Computed values

Crystal	Space group	Case	Method	Remark	Result	experiment
rhombohedral GaInO3	R-3, rhombohedral	at 8 GPa	GGA-PBEsol	-	lattice constant a 5.186 Å; lattice constant c 13.87 Å; density 7.172 g/cm³; mean distance to the nearest neighbour 1.962 Å; shortest distance from Ga to its first shell of neighbours 1.932 Å; longest distance from Ga to its first shell of neighbours 2.047 Å	-
trigonal MoPtSeTe3	P3m1, trigonal	-	rev-vdW-DF2	-	volume 24.3 Å³/atom	-
rhombohedral Hf3N5Zr2	R-3m, rhombohedral	+2% biaxial strain in the (0001) plane	GGA-PBE	-	density of states within about 0.2 eV of the Fermi level 0.328 states/eV per atom; mean in-plane stress, positive in tension 8.440 GPa	-
rhombohedral O3ZnZr	R3c, rhombohedral	-	GGA-PBEsol	-	volume 11.6 Å³/atom	-
hexagonal La2O3	-	-	GGA-PBEsol	-	static permittivity 26.1	static permittivity 30 (approximate)
rhombohedral GeO6Ti2Zn	R3, rhombohedral	-	GGA-PBE	-	shear modulus (Hill average) 31.43 GPa; Young's modulus (Hill average) 87.38 GPa; elastic constant C11 235.8 GPa; elastic constant C12 145.4 GPa; elastic constant C13 91.28 GPa	-
hexagonal Co4GeP	P-6m2, hexagonal	-	SevenNet-0 (machine-learned potential)	-	volume 11.1 Å³/atom	-
monoclinic Al4CuRu	P21/m, monoclinic	-3% uniaxial strain along [001]	GGA-PBEsol	-	density of states within about 0.4 eV of the Fermi level 0.405 states/eV per atom; energy relative to the unstrained cell 5.632 meV/atom	-
trigonal Al2CoTi	P3m1, trigonal	-	SevenNet-l3i5 (machine-learned potential)	doubtful: it relaxed to a cell whose proportions differ from the given one's by over 8%	bulk modulus 123 GPa	-
MnCo	P4/mmm	-2% biaxial strain in the (110) plane	GGA-PBE	-	density of states at the Fermi level 1.024 states/eV per atom; mean Fermi velocity 3.858 10⁵ m/s; spin polarisation near the Fermi level 41.37 %; largest spin moment on one atom 0.994 μB	-
hexagonal CdS	P63/mmc, hexagonal	-	GGA-PBE	-	computed band gap 0.53 eV	CdS (P63mc): band gap 2.4 eV (295 K)
InAl2BP4	P3m1	-0.75% uniaxial strain along [0001]	PET-OMAD-S (machine-learned potential)	without LO-TO splitting	top optical phonon 682 cm-1	-
α-quartz SiO2	P3221	-	rigid-ion Morse (force field)	-	energy relative to the I4/mmm structure -97.66 meV/atom	-
CoNiAl2	P4/mmm	-	GGA-PBEsol	-	volume 11.5 Å³/atom	-
tetragonal BaO6Ru2Sr	P4/mmm, tetragonal	-	MACE-MPA-0 (machine-learned potential)	-	volume 13.0 Å³/atom	-
trigonal GaIn3S2Te2	P3m1, trigonal	+1.5% biaxial strain in the (0001) plane	r2SCAN+D3(BJ)	-	volume 30.3 Å³/atom	-